Simulation summary

## bare (100) face of TiN vs. amorphous SiO₂ with 4.1 OH per nm², initial uptake of (2,4-dimethylpentadienyl)(ethylcyclopentadienyl)ruthenium after the inhibitor bis(dimethylamino)dimethylsilane (100 Pa; a layer with a one-molecule gap in each cell wherever it stays), partial pressure of the precursor: 10 Pa
transition-state theory on optB88-vdW//r²SCAN+rVV10 (no better than guessing on published processes) results
remark: r2SCAN+rVV10 missed its lab check on sticking probabilities; first steps on ideal surfaces, not a film's selectivity; one patch of a glass that a learned potential made; the limits are for a further step that takes 1 s or no time; the slab has a lower form; this approach missed its lab check on selectivity; uptake on SiO2 is rough; uptake on TiN(100) is rough
lower bound on log10 of the TiN(100):SiO₂ uptake-rate ratio at 350 °C: -2.9
upper estimate of the log10 relative uptake rate, TiN (100) versus SiO₂, at 350 °C: 0.6